{"compound": "CaInAl2As (11-20) surface", "space_group": "P3m1", "system": "6.6 Å film", "method": "PBE", "remark": "doubtful", "electronic DOS in a window of about ±0.2 eV centered on the Fermi energy [states/eV per atom]": 0.490}
{"compound": "FeCoPt", "space_group": "P3m1", "system": "(11-20) surface, 6.6 Å film", "method": "CHGNet 0.3.0 (machine-learned potential)", "surface energy γ [J/m²]": 1.25}
{"compound": "Hf4Se4Te3S", "space_group": "P3m1", "method": "PBE+D3(BJ)", "V/N [Å3/atom]": 25.9}
{"compound": "HfSnS4", "space_group": "Imma", "system": "P_S defect (next to 1 Hf and 2 Sn), 1 in 16", "method": "r²SCAN", "theoretical max. energy gap near EF [eV]": 0.725, "theoretical energy of the lowest unoccupied state relative to the highest occupied state [eV]": 0.725}
{"compound": "TiSnSi2O8", "space_group": "Pm", "method": "rigid-ion Morse (force field)", "V/N [Å3/atom]": 9.7}
{"compound": "rutile HfO2", "space_group": "P42/mnm", "system": "(001) surface, 4.8 Å film", "method": "HSE06@PBE", "theoretical bandgap [eV]": 4.10, "expt.": "bulk HfO2 (monoclinic, P21/c): band gap 5.7 eV"}
{"compound": "tetradymite-type Sb2SeTe2", "space_group": "R-3m", "method": "rSCAN", "remark": "doubtful: it includes the strain energy of another functional's geometry", "ΔEf [eV atom⁻¹]": -0.17}
{"compound": "LaRhGe3", "space_group": "I4mm", "system": "(100) surface, 8.9 Å film", "method": "LDA", "remark": "doubtful: it includes the strain energy of another functional's geometry", "surface energy γ [J/m²]": 1.26}
{"compound": "CaO", "system": "(001) film, about 14 Å thick, with Sr for the outermost Ca", "method": "rSCAN", "conduction band minimum below the vacuum level [eV]": 0.84}
{"compound": "Ni3Si (111) surface", "space_group": "Pm-3m", "system": "6.1 Å film", "method": "PBE", "mean nearest-neighbour distance [Å]": 2.453, "z_max − z_min of the slab's atomic positions [Å]": 4.000, "minimum distance between any two atoms [Å]": 2.453}
{"compound": "ScInF6", "space_group": "R-3", "system": "(10-10) surface, 4.9 Å film", "method": "r²SCAN", "remark": "doubtful: the cells may differ in a second way, such as a distortion that only some of them made, so their differences needn't come from the stated change", "ionization energy [eV]": 10.02}
{"compound": "fluorite-type Al2Cu", "space_group": "Fm-3m", "method": "MACE-MPA-0 (machine-learned potential)", "ΔEf [eV atom⁻¹]": -0.18, "expt.": "Al2Cu (I4/mcm): formation enthalpy -9.75 kcal/mol (298 K)"}
{"compound": "Mn2AlSb", "system": "slab model of the (100) surface, about 10 Å thick (on the ordered crystal's own axes), with Bi for the outermost Sb", "method": "r²SCAN", "E_vac − EF [eV]": 4.05}
{"compound": "CaF2-type CoSi2 (110) surface", "system": "9.4 Å film", "method": "PBEsol", "E_vac − EF [eV]": 4.93, "expt.": "CoSi2 (Fm-3m): work function 4.55 eV (polycrystal)"}
{"compound": "AlSc2N3 (001) surface", "space_group": "I4/mmm", "system": "19.6 Å film", "method": "r²SCAN", "mean nearest-neighbour distance [Å]": 2.070, "z_max − z_min of the slab's atomic positions [Å]": 17.16, "minimum distance between any two atoms [Å]": 2.019}
{"compound": "HfZrSi2O8", "space_group": "P-4m2", "system": "N substituting for O (site 1 of 4), 12.5% N", "method": "HSE06", "theoretical max. energy gap near EF [eV]": 2.152, "theoretical energy of the lowest unoccupied state relative to the highest occupied state [eV]": 2.152, "total spin magnetic moment of the cell [μB]": 1, "maximum spin magnetic moment on a single atom [μB]": 0.578}
{"compound": "YInN2", "space_group": "I41/amd", "system": "(001) surface, 7.0 Å film", "method": "LAK", "remark": "doubtful: it includes the strain energy of another functional's geometry", "surface energy γ [J/m²]": 0.95}
{"compound": "Sr2CdSi2O7", "space_group": "P-421m", "method": "SevenNet-l3i5 (machine-learned potential)", "ΔEf [eV atom⁻¹]": -2.69}
{"compound": "LiCl", "system": "slab model of the (10-10) surface, about 14 Å thick, with I for the outermost Cl", "method": "PBE", "mean nearest-neighbour distance [Å]": 2.410, "z_max − z_min of the atomic positions [Å]": 12.67, "first-neighbor distance from a substitutional site to the film's host atoms [Å]": 2.671}
{"compound": "Co4HfZrGe4", "space_group": "Cmmm", "method": "MACE-MPA-0 (machine-learned potential)", "bulk elastic modulus [GPa]": 174}
{"compound": "W2Mo2SeSTe6", "space_group": "Cm", "method": "optB88-vdW", "remark": "doubtful: the gap is so narrow that the bands may be inverted", "directionally averaged hole effective mass (harmonic mean) [m₀]": 0.620}
{"compound": "Pb3SeTe2", "space_group": "I4/mmm", "method": "MACE-MPA-0 (machine-learned potential)", "V/N [Å3/atom]": 33.7}
{"compound": "C", "space_group": "Fd-3m", "method": "PET-OMat-S (machine-learned potential)", "bulk elastic modulus [GPa]": 424, "expt.": "bulk modulus 443 GPa (diamond, 298 K)"}
{"compound": "InAl5Sb6", "space_group": "C222", "method": "PBEsol", "unit cell dimension a [Å]": 6.225, "length of lattice vector b [Å]": 18.66, "c-axis length [Å]": 6.225}